Simulation summary

With r2SCAN on r2SCAN+rVV10 geometries, we obtain for a surface Ti atom (bonded to 5 O, and to O of the adsorbate; 1.3 Å below the adsorbate-free surface's top heavy atom; one of 2 alike) beside reacted HCOOH (split into CHO2 (on Ti) and H (on O)) on bare rutile TiO2(110) (coverage 0.87 per nm²) (remark: other products may be lower; less sure, as electrons probably drifted into a level that the hole pulls down) a q_Bader(Ti) with the core hole (hole charge included) of 2.12 e.